- tetragonal CuC₈H₁₆S₄Br [I4]: r2SCAN+rVV10 shifted to the HSE06 gap refractive index at 589 nm (across c) 1.88, refractive index at 589 nm (along c) 1.86
- monoclinic Ba₈N₇Ni₆ [C2/c]: r2SCAN meta-GGA net moment 0.05 μB/atom
- tetragonal InPtRuZr [I4̄m2]: r2SCAN meta-GGA interband ε2 (0.5 eV) 12, interband ε2 (0.75 eV) 13, interband ε2 (1 eV) 14, interband ε2 (1.25 eV) 15, interband ε2 (1.5 eV) 17, interband ε2 (2 eV) 26
- monoclinic Al₂Ba₂S₅ [C2/c]: r2SCAN+rVV10 electrons per atom (filled shells, Ba 5p) 6.0, band centre from the valence band top (filled shells, Ba 5p) -11.87 eV, electrons per atom (filled shells, Al 3p) 1.7, electrons per atom (filled shells, S 3p) 5.1, band centre from the valence band top (filled shells, S 3p) -1.72 eV